DFT results

Formula; Symmetry; Case; Functional; Remark; ΔQ (-1/-2) [amu^½ Å]; ΔR_max between charge states -1 and -2 [Å]
wurtzite GaN; P63mc; Ca on Ga's site next to Cd on Ga's site, net spin 1 μB at charge -1 and 0 μB at charge -2, in a metastable form at charge -2; DD-r2SCAN; the pair isn't bound at some charges; 2.09; 0.17